CoP (Pnma, no. 62) by OFR2 -> bulk modulus B 203 GPa
chalcopyrite CuFeS2 by rVV10 -> computed E_gap 0.00 eV; vs observed: band gap 0.53 eV (chalcopyrite, 298 K)
Gd3Ga5O12 (Ia-3d) by GGA-PBEsol -> lattice parameter a 12.349 Å; vs observed: a = 12.383 Å (cubic, single crystal)
β-GaS, based on the r²SCAN-rVV10 crystal structure by G0W0 and the Wannier-Mott model, for the lowest exciton, which may be dark or indirect (remark: estimated for the indirect exciton, with the direct one at 3.07 eV, and with the binding by the Wannier–Mott model) -> computed optical band gap energy 2.70 eV; vs observed: band gap 2.5 eV